Computed values

compound	symmetry	case	method	result	experiment
Y3HfRh4	P4/mmm, No. 123	-	r²SCAN	D_calc 9.23 g cm⁻³; decomposition energy (negative if stable) 6 meV atom⁻¹; cohesive energy 5.95 eV/atom; N(EF) 0.50 per eV per atom	-
Ni5Ge2	P6_3cm, No. 185	-	r²SCAN	D_calc 9.06 g cm⁻³; decomposition energy (negative if stable) 15 meV atom⁻¹; cohesive energy 4.67 eV/atom; N(EF) 0.59 per eV per atom	-
Cs2MgBr4	I4/mmm, No. 139	-	r²SCAN	D_calc 3.90 g cm⁻³; decomposition energy (negative if stable) 9 meV atom⁻¹; cohesive energy 3.13 eV/atom	-
indium gallium zinc oxide	C2/m, No. 12	-	r²SCAN	D_calc 6.39 g cm⁻³; decomposition energy (negative if stable) 13 meV atom⁻¹; cohesive energy 4.47 eV/atom	ZnInGaO4 (amorphous): density 5.9 g/cm³ (film, X-ray reflectivity)
C15 HfNi2	-	-	GGA-PBEsol	D_calc 12.32 g cm⁻³; decomposition energy (negative if stable) 33 meV atom⁻¹; N(EF) 0.65 per eV per atom	-
HfV2O6	C2/m, No. 12	-	r2SCAN+U	D_calc 5.10 g cm⁻³; decomposition energy (negative if stable) 57 meV atom⁻¹	-
Mn5Co6Ge	P-3m1	-	r²SCAN	D_calc 8.46 g cm⁻³; decomposition energy (negative if stable) 46 meV atom⁻¹; cohesive energy 4.20 eV/atom; N(EF) 0.56 per eV per atom	-
MnIn17Al18P36	Pm, No. 6	-	r2SCANh	D_calc 3.66 g cm⁻³; decomposition energy (negative if stable) 28 meV atom⁻¹	-
La5GeS4	I4/m, No. 87	-	r2SCAN+rVV10	D_calc 5.64 g cm⁻³; decomposition energy (negative if stable) 1 meV atom⁻¹; cohesive energy 5.96 eV/atom; N(EF) 0.44 per eV per atom	-
Ni5Rh6	P-1, No. 2	-	r²SCAN	D_calc 10.97 g cm⁻³; decomposition energy (negative if stable) 34 meV atom⁻¹; cohesive energy 5.05 eV/atom; N(EF) 1.21 per eV per atom	-
monoclinic Nb6C5	C2/m, No. 12	-	r²SCAN	D_calc 7.62 g cm⁻³; decomposition energy (negative if stable) -64 meV atom⁻¹; cohesive energy 7.66 eV/atom; N(EF) 0.36 per eV per atom	-
La3Cu4Ge4	Immm	-	r²SCAN	D_calc 7.18 g cm⁻³; decomposition energy (negative if stable) -3 meV atom⁻¹; cohesive energy 4.58 eV/atom; N(EF) 0.38 per eV per atom	-
Ti5NbO12	C2/m, No. 12	-	r²SCAN	D_calc 4.53 g cm⁻³; decomposition energy (negative if stable) 12 meV atom⁻¹; cohesive energy 6.78 eV/atom; N(EF) 0.37 per eV per atom	-
Mg8Au6Zn	R-3	-	r²SCAN	D_calc 8.15 g cm⁻³; decomposition energy (negative if stable) 26 meV atom⁻¹; cohesive energy 2.89 eV/atom; N(EF) 0.36 per eV per atom	-
Zr8In4CN3	P-3m1, No. 164	-	r²SCAN	D_calc 7.28 g cm⁻³; decomposition energy (negative if stable) 1 meV atom⁻¹; cohesive energy 5.94 eV/atom; N(EF) 0.40 per eV per atom	-
Nb18VGa11	C2, No. 5	-	GGA-PBEsol	D_calc 8.38 g cm⁻³; decomposition energy (negative if stable) 52 meV atom⁻¹; N(EF) 0.48 per eV per atom	-
MgGeTeO6	P42nm	-	r²SCAN	D_calc 5.77 g cm⁻³; decomposition energy (negative if stable) 5 meV atom⁻¹; cohesive energy 4.55 eV/atom	-
Co7Si16As	Fm-3m, No. 225	-	r²SCAN	D_calc 4.97 g cm⁻³; decomposition energy (negative if stable) 71 meV atom⁻¹; cohesive energy 4.90 eV/atom; N(EF) 0.19 per eV per atom	-
TlPaO3	Pm-3m, No. 221	-	r²SCAN	D_calc 9.57 g cm⁻³; decomposition energy (negative if stable) -44 meV atom⁻¹; cohesive energy 6.34 eV/atom	-
Nb2Cu	I4/mmm, No. 139	-	r²SCAN	D_calc 8.60 g cm⁻³; decomposition energy (negative if stable) 183 meV atom⁻¹; cohesive energy 5.41 eV/atom; N(EF) 0.64 per eV per atom	-
C15 Laves phase CeIr2	-	-	GGA-PBEsol	D_calc 16.34 g cm⁻³; decomposition energy (negative if stable) -127 meV atom⁻¹; N(EF) 1.68 per eV per atom	-
MoPt2	Immm, No. 71	-	r²SCAN	D_calc 17.81 g cm⁻³; decomposition energy (negative if stable) -70 meV atom⁻¹; cohesive energy 6.05 eV/atom; N(EF) 0.60 per eV per atom	-
Mg7OsBe8Si16P32	P1	-	r²SCAN	D_calc 2.61 g cm⁻³; decomposition energy (negative if stable) 95 meV atom⁻¹; cohesive energy 4.04 eV/atom	-
Ag2BeSnSe4	I-4, No. 82	-	r²SCAN	D_calc 5.59 g cm⁻³; decomposition energy (negative if stable) 1 meV atom⁻¹; cohesive energy 3.32 eV/atom	-
Hf6Nb30C36F	P-4m2	no spin	r²SCAN	D_calc 8.56 g cm⁻³; cohesive energy 7.61 eV/atom; N(EF) 0.30 per eV per atom	-
KEuAsSe3	P2_1/c, No. 14	-	r2SCAN+rVV10	D_calc 4.99 g cm⁻³; decomposition energy (negative if stable) 32 meV atom⁻¹; cohesive energy 3.66 eV/atom	-
PrMg8Zn4	I4/mmm, No. 139	-	r²SCAN	D_calc 3.79 g cm⁻³; decomposition energy (negative if stable) -7 meV atom⁻¹; N(EF) 0.29 per eV per atom	-
NdCuAg	C2/m, No. 12	-	r²SCAN	D_calc 8.32 g cm⁻³; decomposition energy (negative if stable) 9 meV atom⁻¹; N(EF) 0.54 per eV per atom	-
In12OsV3O28	Imm2	-	r²SCAN	D_calc 6.79 g cm⁻³; decomposition energy (negative if stable) 61 meV atom⁻¹; cohesive energy 4.87 eV/atom	-
Mg6Ge2Si	Immm, No. 71	-	r2SCAN+rVV10	D_calc 2.78 g cm⁻³; decomposition energy (negative if stable) 0 meV atom⁻¹; cohesive energy 2.95 eV/atom	-
La8Ga7AlO24	P-1, No. 2	-	HSE	D_calc 7.15 g cm⁻³; decomposition energy (negative if stable) 16 meV atom⁻¹	-
AuCd2	Fm-3m	-	r²SCAN	D_calc 10.18 g cm⁻³; decomposition energy (negative if stable) 8 meV atom⁻¹; cohesive energy 2.04 eV/atom; N(EF) 0.38 per eV per atom	-